Task: estimate the r2SCAN result for Y₂Rh₄Ga₃BC₂ (Amm2).
Answer: electronic density of states near the Fermi level (within about 0.4 eV) 0.452 states/eV per atom and maximum zone-centre vibrational frequency of the computational cell 994.6 cm⁻¹

Q: What does PBEsol give for intermetallic SrLaAu₂Sn₂ (C2/m)?
A: The electronic density of states near the Fermi level (within about 0.4 eV) is 0.496 states/eV per atom and the maximum zone-centre vibrational frequency of the computational cell is 173.0 cm⁻¹.

Task: estimate the HSE06 result for La₃SnP₄ (lanthanum tin phosphide) (Pm-3m) (remark: doubtful).
Answer: electronic density of states near the Fermi level (within about 0.4 eV) 0.133 states/eV per atom

Task: estimate the r²SCAN+rVV10 result for intermetallic VMoPt₄ (Pmmm).
Answer: electronic density of states near the Fermi level (within about 0.4 eV) 0.620 states/eV per atom

Task: estimate the v2-sregTM result for NbSe₂ (niobium selenide) (R-3m).
Answer: electronic density of states near the Fermi level (within about 0.4 eV) 0.547 states/eV per atom

Q: What does PBEsol give for NbWMo₂Se₈ (niobium tungsten molybdenum selenide) (Pmm2)?
A: The electronic density of states near the Fermi level (within about 0.4 eV) is 0.332 states/eV per atom.

Task: estimate the PBEsol result for Ir4Pt (I4/m).
Answer: electronic density of states near the Fermi level (within about 0.4 eV) 1.048 states/eV per atom

Task: estimate the HSE06 result for Sc3TiGa2Co6 (Immm).
Answer: electronic density of states near the Fermi level (within about 0.4 eV) 0.394 states/eV per atom